DFT results

hydroxylated (0001) slab of wurtzite ZnO (bridging OH: 5.6 nm⁻²), surface Zn atom (bonded to 3 O, and to F of the adsorbate; 1.2 Å below the adsorbate-free surface's top heavy atom) beside reacted NF3 (split into NO (with O from the slab, on O) and 3 × F (on Zn)), coverage 0.92 × 10¹⁴ cm⁻² | HSE06 ΔSCF on r²SCAN+rVV10 geometries (remark: its lab check passed, but had no case like this; the slab has an unscreened polarization field; the slab's own field lowers the top's lines by roughly 0.2 eV against the substrate's; other products may be lower) | core-level Zn 2p3/2 binding-energy shift (relative to the substrate's own line): 0.24 eV